Calculated properties

LaRh6In5 in Cmmm, neutral In vacancy (site 3 of 3), 36-atom cell | HISS | DOS within ~0.4 eV of EF: 0.244 states/eV per atom
PtY₈P₃Te₄ in R3̄m, chlorine replacing tellurium (site 1 of 2), 25% Cl | HSE06 | DOS within ~0.4 eV of EF: 0.460 states/eV per atom
MoGeSi in Fmm2 | r²SCAN+rVV10 | DOS within ~0.4 eV of EF: 0.134 states/eV per atom
Ti₆C₂N in P4₂/mnm | PBEsol | DOS within ~0.4 eV of EF: 0.609 states/eV per atom | Voigt–Reuss–Hill shear modulus: 120.8 GPa | Hill Young's modulus EH: 302.8 GPa | elastic modulus C11: 334.7 GPa | elastic modulus C12: 156.9 GPa | elastic modulus C13: 111.9 GPa
Rh₉La₃P₂ in P3̄m1, arsenic replacing phosphorus, 1 in 4 | PBEsol | DOS within ~0.4 eV of EF: 0.600 states/eV per atom
ordered HfS₀.₇₅SeTe₀.₂₅ in P3m1, lutetium replacing hafnium (site 2 of 4), 1 in 12 | SCAN+rVV10 | DOS within ~0.4 eV of EF: 0.145 states/eV per atom
PdCo₆ in P3̄m1, platinum replacing cobalt (site 2 of 6), 2.08% Pt | PBEsol | DOS within ~0.4 eV of EF: 0.972 states/eV per atom | spin polarization ratio near the Fermi energy: -51.67 % | total spin moment ms of the cell: 79.47 Bohr magnetons | maximum atom-resolved spin moment: 1.846 Bohr magnetons
Bi₂InCu₂Se₂O₄ in I4/mmm, tungsten replacing bismuth, 1 in 8 | LDA | DOS within ~0.4 eV of EF: 0.175 states/eV per atom
ordered ZrTa₀.₅Nb₁.₅N₃ in Pm, phosphorus replacing nitrogen (next to 3 Nb and 3 Zr), 1 in 12 | SG4 | DOS within ~0.4 eV of EF: 0.346 states/eV per atom
NpAsTe in P4/nmm, antimony replacing tellurium, 25% Sb | PBEsol+SOC | DOS within ~0.4 eV of EF: 1.846 states/eV per atom | total spin moment ms of the cell: 11.97 Bohr magnetons | maximum atom-resolved spin moment: 3.117 Bohr magnetons | maximum absolute local orbital moment: 3.389 Bohr magnetons
Zn₂AgZr in P4/mmm | r2SCAN | DOS within ~0.4 eV of EF: 0.518 states/eV per atom
tetragonal pentamolybdenum trisilicide, germanium replacing silicon (next to 8 Mo and 2 Si), 1 in 18 | HSE06 | DOS within ~0.4 eV of EF: 0.478 states/eV per atom
MoW₂TaSi₈ in C2/m, neutral tantalum-on-tungsten antisite, 36-atom cell | HISS | DOS within ~0.4 eV of EF: 0.171 states/eV per atom
6R-tantalum diselenide in R3m, tungsten replacing tantalum (site 1 of 2), 1 in 8 | rVV10 | DOS within ~0.4 eV of EF: 0.599 states/eV per atom
Hf2RhAl3 in R-3m | r2SCAN | DOS within ~0.4 eV of EF: 0.685 states/eV per atom
MnCuBaSe₃ in Cmcm, neutral manganese interstitial, 36-atom cell | BLYP | DOS within ~0.4 eV of EF: 0.315 states/eV per atom | spin polarization ratio near the Fermi energy: 88.92 % | total spin moment ms of the cell: 31 Bohr magnetons | maximum atom-resolved spin moment: 4.023 Bohr magnetons